Calculated properties

1. double perovskite La2ZnPtO6: r2SCAN axial strain εa (%) at a volume strain of 1% 0.22, relative change in lattice constant b (%) for a volume expansion of 1% 0.51, percent change in lattice parameter c per 1% change in volume 0.23
2. tetragonal PrPt3B [P4mm]: r2SCAN axial strain εa (%) at a volume strain of 1% 0.32, percent change in lattice parameter c per 1% change in volume 0.36
3. HfAl4C4 [P-3m1]: r2SCAN axial strain εa (%) at a volume strain of 1% 0.32, percent change in lattice parameter c per 1% change in volume 0.36
4. monoclinic Zr(PO4)F [C2/c]: r2SCAN axial strain εa (%) at a volume strain of 1% -0.16, relative change in lattice constant b (%) for a volume expansion of 1% 0.89, percent change in lattice parameter c per 1% change in volume 0.22
5. tetragonal CuAlSnSe4 [I-4]: r2SCAN+rVV10 axial strain εa (%) at a volume strain of 1% 0.36, percent change in lattice parameter c per 1% change in volume 0.27
6. trigonal Zr6O [P-31m]: r2SCAN axial strain εa (%) at a volume strain of 1% 0.34, percent change in lattice parameter c per 1% change in volume 0.32
7. monoclinic AgVP2S6 [P2/c]: r2SCAN+rVV10 axial strain εa (%) at a volume strain of 1% 0.69, relative change in lattice constant b (%) for a volume expansion of 1% 0.10, percent change in lattice parameter c per 1% change in volume 0.18
8. triclinic NH4ZnBP2O8 [P-1]: r2SCAN axial strain εa (%) at a volume strain of 1% 0.34, relative change in lattice constant b (%) for a volume expansion of 1% 0.15, percent change in lattice parameter c per 1% change in volume 0.40
9. CoGe [Pnma]: r2SCAN axial strain εa (%) at a volume strain of 1% 0.22, relative change in lattice constant b (%) for a volume expansion of 1% 0.49, percent change in lattice parameter c per 1% change in volume 0.29
10. trigonal ScSiTe3 [P-31m]: r2SCAN+rVV10 axial strain εa (%) at a volume strain of 1% 0.15, percent change in lattice parameter c per 1% change in volume 0.70
11. monoclinic Ga2Te5 (digallium pentatelluride) [C2/m]: r2SCAN+rVV10 axial strain εa (%) at a volume strain of 1% 0.54, relative change in lattice constant b (%) for a volume expansion of 1% 0.08, percent change in lattice parameter c per 1% change in volume 0.53
12. B19 TiAu [Pmma]: r2SCAN axial strain εa (%) at a volume strain of 1% 0.30, relative change in lattice constant b (%) for a volume expansion of 1% 0.47, percent change in lattice parameter c per 1% change in volume 0.24